β-Ga2O3 (space group C2/m), In on Ga's site next to a vacancy of Ga, charge -1, spin 1, on the Ga site with 4 O at a mean 1.84 Å and the Ga site with 6 O at a mean 2.00 Å, about Cs symmetry, nucleus: O with 4 Ga at 1.87 to 2.09 Å, 2.74 Å from the atom with the most spin, mean of 2 alike / DFT-HSE06 / p-orbital spin population in the atom's PAW sphere 0.021 electrons
wurtzite AlN (space group P63mc), Be on Al's site next to Zn on Al's site, charge +1, spin 3/2, about Cs symmetry, nucleus: N with 3 Al at 1.89 Å, with the most spin / DFT-HSE06 (remark: a lower, rearranged state exists; a state with opposed spins is lower; the ground state is unsure) / p-orbital spin population in the atom's PAW sphere 0.494 electrons
monoclinic ZrO2 (space group P21/c), Ga on Zr's site next to a vacancy of O, charge -2, spin 1/2, on the O site with 3 Zr at a mean 2.09 Å, about C1 symmetry, nucleus: O with 3 Zr at 2.04 to 2.18 Å, 3.82 Å from the atom with the most spin / DFT-HSE06 / p-orbital spin population in the atom's PAW sphere 0.003 electrons
alpha-Al2O3, Pt atom occupying an Al lattice site (Pt_Al), charge -2, spin 1/2, about C1 symmetry, nucleus: O with 3 Al at 1.79 to 1.88 Å and 1 Pt at 2.12 Å, 2.12 Å from the atom with the most spin / DFT-HSE06 (remark: this charge is never the stable one) / p-orbital spin population in the atom's PAW sphere 0.067 electrons
monoclinic HfO2, Os atom occupying a Hf lattice site (Os_Hf), charge +2, spin 1, about C1 symmetry, nucleus: O with 1 Os at 2.01 Å and 3 Hf at 2.19 to 2.32 Å, 2.01 Å from the atom with the most spin / DFT-HSE06 / p-orbital spin population in the atom's PAW sphere 0.038 electrons
cubic Y2O3, O–O defect pair (O_i–O_i), charge -1, spin 1/2, about C1 symmetry, nucleus: O with 1 O at 2.22 Å and 4 Y at 2.26 to 2.39 Å, part of the defect and with the most spin / DFT-HSE06 (remark: this charge is never the stable one) / p-orbital spin population in the atom's PAW sphere 0.479 electrons